Task: estimate the PBEsol ΔSCF on r²SCAN geometries result for N on S's site next to Re on Mo's site in 2H-MoS2 (space group P63/mmc) (2H polytype, at the measured lattice, charge 0, atom: Re with 1 N at 2.02 Å and 5 S at 2.39 to 2.40 Å, part of the defect) (remark: such values missed their lab check, which had only other elements; the frozen core may make Re's shifts too large).
Answer: ΔEB(Re 4f) relative to Re_Mo (q = +1) -0.34 eV